Simulation summary

Q: What does r²SCAN+rVV10 give for CsHf16C12Sb8 in P-3m1, no. 164?
A: The shear elastic modulus is 33 GPa and the elastic modulus is 85 GPa.